amorphous Ti51Ta24Te25 oxide by r2SCAN+rVV10 (remark: a learned potential made the glass) => k_min(300 K) in the Cahill-Pohl model 0.90 W m⁻¹ K⁻¹, κ_min (Cahill-Pohl, high-T limit) 1.0 W m⁻¹ K⁻¹, longitudinal acoustic velocity 4.69 km s⁻¹, transverse sound velocity 2.59 km s⁻¹